First-principles data

4H-SiC in P6_3mc, #186, Be_Si-P_Si, 4H polytype, charge 0, spin 1/2, on the hexagonal site of Si and the quasi-cubic site of Si, about C1 symmetry, nucleus: C with 1 Be at 1.81 Å and 3 Si at 1.84 to 1.86 Å, 3.2 Å from the atom with the most spin / DD-PBE0 on HSE06 geometries / isotropic ¹³C hyperfine coupling constant: 9.85 MHz / dipolar part of the ¹³C hyperfine interaction, (A∥ − A_iso)/2: 6.47 MHz / Voronoi spin population of the atom: 0.058 electrons